r2SCAN+rVV10 shifted to the HSE06 gap run on ScK₃Cl₆ (space group P2₁/c, monoclinic) finished: energy at which direct absorption first reaches 1 per micrometre = 5.72 eV, theoretical onset–gap separation (E_onset − E_gap) = 0.12 eV, energy at which direct absorption first reaches 10 per micrometre = 5.87 eV, absorption coefficient at 589 nm from direct transitions = 0.00 per μm, maximum theoretical PV efficiency for a 0.5-micrometer-thick absorber (direct absorption only) = 0.0 %
r2SCAN shifted to the HSE06 gap + spin-orbit coupling run on PbHClF₂ (space group P2₁/m, monoclinic) finished: energy at which direct absorption first reaches 1 per micrometre = 4.79 eV, theoretical onset–gap separation (E_onset − E_gap) = 0.13 eV, energy at which direct absorption first reaches 10 per micrometre = 4.97 eV, absorption coefficient at 589 nm from direct transitions = 0.00 per μm, maximum theoretical PV efficiency for a 0.5-micrometer-thick absorber (direct absorption only) = 0.0 %